[LC-ωPBE-D3(BJ)/SMD//B3LYP-D4] aqueous reaction Si(OH)3(OC(O)(CH3)) + H3PO4 → CH3COOH + Si(OH)3(OP(O)(OH)2), undissociated molecules at 1 mol/L in pure water, no explicit solvent (remark: checked against only a few measurements): Gibbs energy of reaction at 25 °C = -18.5 kJ/mol
[PBE0-D3(BJ)/SMD//B3LYP-D4] the aqueous reaction S(O)2(OH)(OOH) + H16OSi10 (SMILES O[SiH]1[SiH]2[SiH2][SiH]3[SiH2][SiH]([SiH2]2)[SiH2][SiH]1[SiH2]3) → H2SO4 + H16O2Si10 (SMILES O[SiH]1O[SiH]2[SiH2][SiH]3[SiH2][SiH]([SiH2]2)[SiH2][SiH]1[SiH2]3), undissociated molecules at 1 mol/L in pure water, no explicit solvent (remark: checked against only a few measurements): Gibbs energy of reaction at 25 °C = -494.2 kJ/mol
[LC-ωPBE-D3(BJ)/SMD//B3LYP-D4] the aqueous reaction H2O + SiF2(OH)(GeH3) → SiF2(OH)2 + GeH4, undissociated molecules at 1 mol/L in pure water, no explicit solvent (remark: checked against only a few measurements): Gibbs energy of reaction at 25 °C = -99.6 kJ/mol
[LC-ωPBE-D3(BJ)/SMD//B3LYP-D4] H2O + Sn(OH)3(NHSnF3) → Sn(OH)3(NH2) + SnF3(OH) (in water), undissociated molecules at 1 mol/L in pure water, no explicit solvent (remark: checked against only a few measurements): Gibbs energy of reaction at 25 °C = -3.6 kJ/mol
[DLPNO-CCSD(T)/CBS//B3LYP-D4 plus ωB97M-V/SMD solvation] formation of SiF3(OP(O)(OH)2) and Sn(OH)4 from H3PO4 and Sn(OH)3(OSiF3) in water, undissociated molecules at 1 mol/L in pure water, no explicit solvent (remark: checked against only a few measurements): Gibbs energy of reaction at 25 °C = 24.1 kJ/mol
[ωB97M-V/SMD//B3LYP-D4] SiF3(CH2NH2) + H2O → CH3(NH2) + SiF3(OH) (in water), undissociated molecules at 1 mol/L in pure water, no explicit solvent (remark: checked against only a few measurements): Gibbs energy of reaction at 25 °C = -104.3 kJ/mol, electronic energy of reaction = -94.0 kJ/mol
[r2SCAN-D4/SMD//B3LYP-D4] the aqueous reaction H2O2 + Si(OH)3(OGe(OH)3) → Si(OH)3(OOH) + Ge(OH)4, undissociated molecules at 1 mol/L in pure water, no explicit solvent (remark: checked against only a few measurements): Gibbs energy of reaction at 25 °C = 16.4 kJ/mol
[ωB97M-V/SMD//B3LYP-D4] HF + Zn(OH)(TeH)(H2O)2 → ZnF(OH)(H2O)2 + TeH2 (in water), undissociated molecules at 1 mol/L in pure water, no explicit solvent (remark: checked against only a few measurements; the continuum hydrates HF too weakly): Gibbs energy of reaction at 25 °C = 16.9 kJ/mol, electronic energy of reaction = 31.7 kJ/mol
[LC-ωPBE-D3(BJ)/SMD//B3LYP-D4] the aqueous reaction HOCl + SiH(OH)(SiH3)2 → HCl + SiH(OH)(SiH3)(OSiH3), undissociated molecules at 1 mol/L in pure water, no explicit solvent (remark: checked against only a few measurements): Gibbs energy of reaction at 25 °C = -435.4 kJ/mol
[LC-ωPBE-D3(BJ)/SMD//B3LYP-D4] conversion of SiF3(N(CH3)(SiH3)) and H2O into SiH3(NHCH3) and SiF3(OH) in water, undissociated molecules at 1 mol/L in pure water, no explicit solvent (remark: checked against only a few measurements): Gibbs energy of reaction at 25 °C = -31.3 kJ/mol
[ωB97M-V/SMD//B3LYP-D4] S(O)2(OH)(OOH) + GeH(GeH3)3 → H2SO4 + GeH(GeH3)2(OGeH3) (in water), undissociated molecules at 1 mol/L in pure water, no explicit solvent (remark: checked against only a few measurements): Gibbs energy of reaction at 25 °C = -357.6 kJ/mol, electronic energy of reaction = -360.2 kJ/mol
[r2SCAN-D4/SMD//B3LYP-D4] the aqueous reaction H2O + SiF3(OHf(OH)3) → SiF3(OH) + Hf(OH)4, undissociated molecules at 1 mol/L in pure water, no explicit solvent (remark: checked against only a few measurements): Gibbs energy of reaction at 25 °C = 26.3 kJ/mol
[ωB97M-V/C-PCM//B3LYP-D4] reaction H2O + Al(NH2)2(NH3)(NHAl(NH2)2(NH3)) → Al(OH)(NH2)2(NH3) + Al(NH2)3(NH3) in aqueous solution, undissociated molecules at 1 mol/L in pure water, no explicit solvent (remark: checked against only a few measurements): Gibbs energy of reaction at 25 °C = -51.4 kJ/mol
[DLPNO-CCSD(T)/CBS//B3LYP-D4 plus ωB97M-V/SMD solvation] aqueous reaction H3PO4 + Zn(OH)(TeH)(H2O)2 → Zn(OH)(OP(O)(OH)2)(H2O)2 + TeH2, undissociated molecules at 1 mol/L in pure water, no explicit solvent (remark: checked against only a few measurements): Gibbs energy of reaction at 25 °C = -0.4 kJ/mol
[DLPNO-CCSD(T)/CBS//B3LYP-D4 plus ωB97M-V/SMD solvation] S(O)2(OH)(OOH) + Si2H6 → H2SO4 + SiH2(OH)(SiH3) (in water), undissociated molecules at 1 mol/L in pure water, no explicit solvent (remark: checked against only a few measurements): Gibbs energy of reaction at 25 °C = -437.6 kJ/mol
[PBE0-D3(BJ)/SMD//B3LYP-D4] NH2OH + GeH(OH)2(GeH3) → GeH(OH)2(ONH2) + GeH4 (in water), undissociated molecules at 1 mol/L in pure water, no explicit solvent (remark: checked against only a few measurements): Gibbs energy of reaction at 25 °C = 2.5 kJ/mol
[ωB97M-V/C-PCM//B3LYP-D4] conversion of SiF3(N(CH3)(SiH3)) and HF into SiH3(NHCH3) and SiF4 in water, undissociated molecules at 1 mol/L in pure water, no explicit solvent (remark: checked against only a few measurements): Gibbs energy of reaction at 25 °C = -47.5 kJ/mol
[r2SCAN-D4/SMD//B3LYP-D4] CH3C(O)OOH + Si(OH)2(CH3)(OSiH3) → CH3COOH + Si(OH)2(OCH3)(OSiH3) (in water), undissociated molecules at 1 mol/L in pure water, no explicit solvent (remark: checked against only a few measurements): Gibbs energy of reaction at 25 °C = -317.3 kJ/mol
[ωB97M-V/C-PCM//B3LYP-D4] the aqueous reaction CH3C(O)OOH + H16GeSi9 (SMILES [SiH2]1[SiH]2[SiH2][SiH]3[SiH2][SiH]1[SiH2][SiH]([SiH2]2)[GeH2]3) → CH3COOH + H16GeOSi9 (SMILES [O]1[GeH2][SiH]2[SiH2][SiH]3[SiH2][SiH]1[SiH2][SiH]([SiH2]3)[SiH2]2), undissociated molecules at 1 mol/L in pure water, no explicit solvent (remark: checked against only a few measurements): Gibbs energy of reaction at 25 °C = -392.3 kJ/mol
[r2SCAN-D4/SMD//B3LYP-D4] HF + Si(OH)3(CF3) → CHF3 + SiF(OH)3 (in water), undissociated molecules at 1 mol/L in pure water, no explicit solvent (remark: checked against only a few measurements; the continuum hydrates HF too weakly): Gibbs energy of reaction at 25 °C = -172.7 kJ/mol
[DLPNO-CCSD(T)/CBS//B3LYP-D4 plus ωB97M-V/SMD solvation] aqueous reaction NH2OH + H16Si10 (SMILES [SiH2]1[SiH]2[SiH2][SiH]3[SiH2][SiH]1[SiH2][SiH]([SiH2]2)[SiH2]3) → H17NOSi10 (SMILES NO[SiH]1[SiH]2[SiH2][SiH]3[SiH2][SiH]([SiH2]2)[SiH2][SiH]1[SiH2]3) + H2, undissociated molecules at 1 mol/L in pure water, no explicit solvent (remark: checked against only a few measurements): Gibbs energy of reaction at 25 °C = -36.7 kJ/mol
[LC-ωPBE-D3(BJ)/SMD//B3LYP-D4] the aqueous reaction SiF(SiH3)3 + NH2OH → SiF(ONH2)(SiH3)2 + SiH4, undissociated molecules at 1 mol/L in pure water, no explicit solvent (remark: checked against only a few measurements): Gibbs energy of reaction at 25 °C = -76.1 kJ/mol
[LC-ωPBE-D3(BJ)/SMD//B3LYP-D4] reaction H2O + Ta(O)(OH)2(NHTa(O)(OH)2) → Ta(O)(OH)2(NH2) + Ta(O)(OH)3 in aqueous solution, undissociated molecules at 1 mol/L in pure water, no explicit solvent (remark: checked against only a few measurements): Gibbs energy of reaction at 25 °C = -49.5 kJ/mol
[r2SCAN-D4/SMD//B3LYP-D4] H2O + Ge(GeH3)3(OGeH3) → GeH4 + Ge(OH)(GeH3)2(OGeH3) (in water), undissociated molecules at 1 mol/L in pure water, no explicit solvent (remark: checked against only a few measurements): Gibbs energy of reaction at 25 °C = -11.6 kJ/mol
[PBE0-D3(BJ)/SMD//B3LYP-D4] reaction H2O + Ga(OH)2(NHGaCl2(H2O))(H2O) → Ga(OH)2(NH2)(H2O) + GaCl2(OH)(H2O) in water, undissociated molecules at 1 mol/L in pure water, no explicit solvent (remark: checked against only a few measurements): Gibbs energy of reaction at 25 °C = 5.1 kJ/mol
[ωB97M-V/SMD//B3LYP-D4] HBr + Al(OH)2(AsH2)(H2O) → AsH3 + AlBr(OH)2(H2O) (in water), undissociated molecules at 1 mol/L in pure water, no explicit solvent (remark: checked against only a few measurements): Gibbs energy of reaction at 25 °C = -122.7 kJ/mol, electronic energy of reaction = -122.7 kJ/mol
[ωB97M-V/C-PCM//B3LYP-D4] the aqueous reaction HOCl + H16Si10 (SMILES [SiH2]1[SiH]2[SiH2][SiH]3[SiH2][SiH]1[SiH2][SiH]([SiH2]2)[SiH2]3) → HCl + H16OSi10 (SMILES O[SiH]1[SiH]2[SiH2][SiH]3[SiH2][SiH]([SiH2]2)[SiH2][SiH]1[SiH2]3), undissociated molecules at 1 mol/L in pure water, no explicit solvent (remark: checked against only a few measurements): Gibbs energy of reaction at 25 °C = -317.1 kJ/mol
[ωB97M-V/SMD//B3LYP-D4] aqueous reaction S(O)2(OH)(OOH) + H15FOSi10 (SMILES O[Si]1(F)[SiH]2[SiH2][SiH]3[SiH2][SiH]([SiH2]2)[SiH2][SiH]1[SiH2]3) → H2SO4 + H15FO2Si10 (SMILES O[Si]1(F)O[SiH]2[SiH2][SiH]3[SiH2][SiH]([SiH2]2)[SiH2][SiH]1[SiH2]3), undissociated molecules at 1 mol/L in pure water, no explicit solvent (remark: checked against only a few measurements): Gibbs energy of reaction at 25 °C = -539.1 kJ/mol, electronic energy of reaction = -543.9 kJ/mol
[ωB97M-V/C-PCM//B3LYP-D4] H2O + AlCl2(NH2)(H2O) → NH3 + AlCl2(OH)(H2O) (in water), undissociated molecules at 1 mol/L in pure water, no explicit solvent (remark: checked against only a few measurements): Gibbs energy of reaction at 25 °C = 36.1 kJ/mol
[ωB97M-V/C-PCM//B3LYP-D4] SiF3(SiH3) + NH2OH → SiF3(ONH2) + SiH4 (in water), undissociated molecules at 1 mol/L in pure water, no explicit solvent (remark: checked against only a few measurements): Gibbs energy of reaction at 25 °C = -103.9 kJ/mol
[LC-ωPBE-D3(BJ)/SMD//B3LYP-D4] conversion of SiF2(NH2)(N(SiH3)2) and H2O2 into SiF2(NH2)(OOH) and SiH3(NHSiH3) in water, undissociated molecules at 1 mol/L in pure water, no explicit solvent (remark: checked against only a few measurements): Gibbs energy of reaction at 25 °C = -2.5 kJ/mol
[DLPNO-CCSD(T)/CBS//B3LYP-D4 plus ωB97M-V/SMD solvation] S(O)2(OH)(OOH) + GeH(SiH3)3 → H2SO4 + GeH(SiH3)2(OSiH3) (in water), undissociated molecules at 1 mol/L in pure water, no explicit solvent (remark: checked against only a few measurements): Gibbs energy of reaction at 25 °C = -435.5 kJ/mol